Computed values

rock salt NaI by LAK => single-crystal elastic constant C44 8.5 GPa, single-crystal elastic constant C66 8.5 GPa; vs lab value: C44 7.37 GPa (single crystal, 293 K, ultrasonic)